formula, symmetry, system, method, remark, result
Mg2ZnN2, I4/mmm, -3.6% biaxial strain in the (100) plane, HSE06, -, calculated direct band gap 1.083 eV
Nb3VS10, Pm, -, rVV10, -, volume per atom 23.1 Å³/atom
ReO3-type CaHfF₆, -, -, LDA, -, volume per atom 18.3 Å³/atom
silver tantalate (AgTaO₃), C2/m, +0.8% biaxial strain in the (010) plane, HISS, -, calculated band gap 3.94 eV
Hf₃Au₆Zn₂Ga, Immm, -, PBEsol, without LO-TO splitting, top zone-centre optical mode 154 cm⁻¹
C15 ZrCr₂, Fd3̄m, -, SevenNet-l3i5 (machine-learned potential), -, lowest q = 0 optical phonon frequency ν_opt (minus sign if imaginary) 165.7 cm⁻¹
K3InI4, I4/mmm, +2% uniaxial strain along [100], SevenNet-0 (machine-learned potential), -, volume per atom 47.3 Å³/atom
In5AsSb4, I-4, -, SevenNet-0 (machine-learned potential), -, "elastic constant C44 14.79 GPa; Hill-averaged Poisson ratio 0.351; Vickers hardness H_V from an empirical formula 1.906 GPa; speed of sound (longitudinal, polycrystalline) 3.194 km s⁻¹; polycrystalline shear wave velocity 1.531 km s⁻¹; Debye temperature from elastic constants 156.6 K"
Mg₂AsSbO₆, R3̄, -, RPA@r2SCAN, -, formation energy -1.92 eV atom⁻¹
Ni₂Al, Fd3̄m, -, PBEsol+DMFT, -, calculated band gap 0.00 eV
AlBN2, P3m1, +2.25% shear strain between [11-20] and [1-100], CHGNet 0.3.0 (machine-learned potential), -, energy difference ΔE with respect to the unstrained lattice -6.437 meV/atom; shear stress -8.064 GPa
CsRbNa₂BrCl₃, Cm, -, PBEsol, -, Debye temperature from elastic constants 178.8 K
ScPdNi₄, F4̄3m, -, r2SCAN, -, a-axis lattice constant 6.706 Å; mass density 8.505 g/cm³; nearest-neighbor distance averaged over all atoms 2.501 Å; avg. distance from Ni to its 6 NNs 2.371 Å
Sr2Mg2HfScAu4, C222, -, r2SCAN, -, formation energy -0.57 eV atom⁻¹
La₂Y₂GePTe₂, P2/m, -, r2SCAN, -, mass density 5.734 g/cm³; nearest-neighbor distance averaged over all atoms 3.016 Å; a-axis lattice constant 7.489 Å; b-axis length 4.322 Å; c-axis lattice parameter 7.712 Å; β (conventional cell) 109.1 °
TaSi₅C₆, P3m1, -, PET-OMAD-S (machine-learned potential), without LO-TO splitting, top zone-centre optical mode 873 cm⁻¹
Nb₃MoC₂N₂, Pmm2, -, HSE12+SOC, -, DOS near E_F (about ±0.2 eV) 0.312 states/eV per atom
CdHgZn₂Se₄, I4̄, -, PBEsol, -, "speed of sound (longitudinal, polycrystalline) 3.703 km s⁻¹; polycrystalline shear wave velocity 1.828 km s⁻¹; Debye temperature from elastic constants 208.4 K"
lithium indium sulfide (LiInS₂), P3m1, -, r2SCAN, -, formation energy -1.09 eV atom⁻¹
ordered Si₀.₅Ge₀.₅, P2₁, -, AM05, -, calculated direct band gap 0.864 eV
Hf2Mn3Fe, R-3m, +1% uniaxial strain along [0001], optB86b-vdW, -, magnetic moment 0.52 Bohr magnetons per atom
HfTiVN₃, P3m1, "+1.6% biaxial strain in the (0001) plane, other dimensions held", PBEsol, -, calculated band gap 0.00 eV
MgPd5, Cmmm, at 1.5 GPa, HSE06, -, calculated band gap 0.00 eV
CaBiO₃, R3, at 10 GPa, r2SCAN+D3(BJ)-ATM, -, volume per atom 13.4 Å³/atom
ordered Cs₀.₅Rb₁.₅S, P4̄m2, -, r2SCAN, without LO-TO splitting, top zone-centre optical mode 179 cm⁻¹
FrAlS₂, C2/c, -, r2SCAN, -, average distance from the Al site to its 4 nearest neighbors 2.257 Å
NaLiTa₂S₄, P3̄m1, "-1.5% biaxial strain in the (0001) plane, other dimensions held", HSE06, -, lowest q = 0 optical phonon frequency ν_opt (minus sign if imaginary) 47.19 cm⁻¹
Li5Ag3, Cmmm, -, r2SCAN, without LO-TO splitting, top zone-centre optical mode 409 cm⁻¹
Sc₄InGeC₂, P6̄m2, -, HSE06, -, formation energy -0.74 eV atom⁻¹
SrTiP2O8, P-3, -, PBEsol, -, bulk modulus K 45 GPa
ZrCoAs, F4̄3m, +2.4% biaxial strain in the (001) plane, PBEsol, -, energy difference ΔE with respect to the unstrained lattice 17.83 meV/atom; average of the two in-plane principal stresses (tension taken as positive) 7.239 GPa
cubic Pt₃Al, -, -, PET-MAD-S 1.6 (machine-learned potential), -, lowest q = 0 optical phonon frequency ν_opt (minus sign if imaginary) 105.9 cm⁻¹